Computed values

Q: What does MS-PBEl give for P1 Ru1 Y1 [No. 189]?
A: The near-Fermi-level density of states (DOS, window half-width ≈ 0.2 eV) is 0.283 states/eV per atom.

Q: What does HSE12s give for Hf2 N1 [No. 141] (at the lattice parameters of Ti<sub>2</sub>N)?
A: The near-Fermi-level density of states (DOS, window half-width ≈ 0.2 eV) is 0.295 states/eV per atom.

Task: estimate the DFT (PBEsol) result for C1 Ge3 Sn6 [No. 160] (at 1.5 GPa).
Answer: near-Fermi-level density of states (DOS, window half-width ≈ 0.2 eV) 0.152 states/eV per atom

Task: estimate the DFT-LDA result for Hf2RuCu [P4/mmm].
Answer: near-Fermi-level density of states (DOS, window half-width ≈ 0.2 eV) 0.685 states/eV per atom and mean Fermi velocity ⟨v<sub>F</sub>⟩ 3.595 10⁵ m/s

Q: What does revTPSS give for Al5 Cu3 [No. 35] (remark: doubtful)?
A: The near-Fermi-level density of states (DOS, window half-width ≈ 0.2 eV) is 0.318 states/eV per atom.

Q: What does optB88-vdW give for Fe3 Ga1 Ni4 [No. 123]?
A: The near-Fermi-level density of states (DOS, window half-width ≈ 0.2 eV) is 0.952 states/eV per atom, the near-E<sub>F</sub> spin polarization is -57.36 % and the largest atomic spin magnetic moment is 2.622 μB.

Task: estimate the r2SCAN-L result for Au1 In2 Pd1 [No. 164] (+3% (0001) biaxial strain, out-of-plane dimension fixed).
Answer: near-Fermi-level density of states (DOS, window half-width ≈ 0.2 eV) 0.441 states/eV per atom, mean Fermi velocity ⟨v<sub>F</sub>⟩ 8.847 10⁵ m/s, strain-induced change in total energy 18.45 meV/atom and average of the two in-plane principal stresses (tension taken as positive) 4.099 GPa

Task: estimate the r2SCAN+SOC result for ScRhPtIn [I-4m2].
Answer: near-Fermi-level density of states (DOS, window half-width ≈ 0.2 eV) 0.274 states/eV per atom and mean Fermi velocity ⟨v<sub>F</sub>⟩ 7.185 10⁵ m/s

Task: estimate the SOGGA result for Zr3IrCuNiAl3 [P-6].
Answer: near-Fermi-level density of states (DOS, window half-width ≈ 0.2 eV) 0.344 states/eV per atom

Q: What does DFT-LDA give for Co1 O6 Sr3 [No. 12]?
A: The near-Fermi-level density of states (DOS, window half-width ≈ 0.2 eV) is 0.693 states/eV per atom, the near-E<sub>F</sub> spin polarization is -99.09 % and the largest atomic spin magnetic moment is 1.410 μB.

Task: estimate the DFT (PBEsol) result for rutile VO2 [P42/mnm].
Answer: near-Fermi-level density of states (DOS, window half-width ≈ 0.2 eV) 0.507 states/eV per atom, near-E<sub>F</sub> spin polarization 82.80 % and largest atomic spin magnetic moment 0.802 μB

Q: What does HSEsol give for As1 Nb3 [No. 223] (remark: doubtful)?
A: The near-Fermi-level density of states (DOS, window half-width ≈ 0.2 eV) is 0.298 states/eV per atom.

Q: What does r2SCAN-L give for MgTiNi2 [Fm-3m]?
A: The near-Fermi-level density of states (DOS, window half-width ≈ 0.2 eV) is 0.818 states/eV per atom and the mean Fermi velocity ⟨v<sub>F</sub>⟩ is 3.802 10⁵ m/s.

Q: What does DFT (PBEsol) give for Cu1 Ti1 [No. 11] (at the lattice parameters of TiPt)?
A: The near-Fermi-level density of states (DOS, window half-width ≈ 0.2 eV) is 1.204 states/eV per atom, the mean Fermi velocity ⟨v<sub>F</sub>⟩ is 2.574 10⁵ m/s, the near-E<sub>F</sub> spin polarization is 5.60 % and the largest atomic spin magnetic moment is 0.215 μB.

Q: What does HSE12s+SOC give for Ag2 Au3 Cu1 [No. 12]?
A: The near-Fermi-level density of states (DOS, window half-width ≈ 0.2 eV) is 0.209 states/eV per atom.

Task: estimate the DFT-LDA result for TiPt2S2Se4 [C2/m].
Answer: near-Fermi-level density of states (DOS, window half-width ≈ 0.2 eV) 0.355 states/eV per atom